rev-vdW-DF2 predicts that SiF3I adsorbed on Si-terminated MnP-type RhSi(011) (axes b < a < c) has a minimum bond length from adsorbed-species iodine to surface rhodium of 3.02 Å, a d_max(F-Si) within the adsorbate of 1.59 Å and an internal Si-I bond length of the adsorbate of 2.44 Å.